With r2SCAN+rVV10, we obtain for Mg3SbP in Pnma a magnetic moment per atom of 0.0 μB per atom. With r2SCAN+U, we obtain for YCu3AlTc3O12 in R-3 a magnetic moment per atom of 0.3 μB per atom.